* Y<sub>0.25</sub>Sc<sub>0.75</sub>Ni<sub>4</sub>As<sub>2</sub> [No. 136], random solid solution: r²SCAN enthalpy of formation -0.62 eV per atom